A (001)-oriented surface of monoclinic CuPdF4 (P2_1/c) was studied in r2SCAN meta-GGA, where its OOH adsorption energy (r2SCAN) equals 4.32 eV.
Within r2SCAN meta-GGA, orthorhombic Cu2SnTe2Se (Imm2) is found to have an OOH adsorption energy (r2SCAN) of 3.84 eV and a r2SCAN adsorption energy of O relative to that of OOH of -2.28 eV.